First-principles data

crystal & functional & remark & activation barrier from the separately adsorbed reactants [eV] \\
\hline
CH2C(C)CH* + O* → CH2C(C)C* + OH* on Ru(10-15) & r2SCAN+rVV10//rev-vdW-DF2 & the same calculation in rev-vdW-DF2 missed its lab check & 1.58 \\